With HSE06 with spin-orbit coupling, we obtain for ScTaPt2Sn2 intermetallic (I-42d) an energy separation between the VBM and the split-off band in HSE06 of 0.412 eV, a valence-band-edge spin splitting calculated with HSE06 of 74 meV, a Rashba parameter at the valence band maximum (HSE06) of 0.05 eV Å, a proportion of spin along one axis at the top of the valence band (HSE06 functional) of 53 %, an overall single-axis fraction of the VBM spin texture (HSE06) of 53 % and a valley splitting at the valence band maximum (HSE06) of 0.000 meV.